formula, space group, method, result
MgZnBe2Te4, Pc, HSE, calculated direct band gap 2.89 eV; calculated fundamental gap including spin–orbit effects 2.58 eV
CsAlS2, C2/c, HSE, calculated direct band gap 4.54 eV; calculated fundamental gap including spin–orbit effects 4.53 eV
SrGa6Al6O19, P63mc, HSE, calculated direct band gap 4.92 eV; calculated fundamental gap including spin–orbit effects 4.92 eV
ZnBeGe2N4, Pmn21, HSE, calculated direct band gap 3.85 eV; ρ_calc 5.63 g/cc; decomposition energy (negative if stable) 23 meV atom⁻¹
RbH3C4O4Cl4, P-1, HSE06+D3, calculated direct band gap 5.84 eV; calculated fundamental gap including spin–orbit effects 5.78 eV; ρ_calc 2.25 g/cc; decomposition energy (negative if stable) 183 meV atom⁻¹
wurtzite MnO, -, HSE, calculated direct band gap 1.99 eV
Li3Cd6In3Te4Se8, P-4, r²SCAN+rVV10, calculated direct band gap 1.34 eV
W7S30, P1, HSE06+D3, calculated direct band gap 2.50 eV; calculated fundamental gap including spin–orbit effects 2.22 eV; ρ_calc 4.65 g/cc; decomposition energy (negative if stable) 39 meV atom⁻¹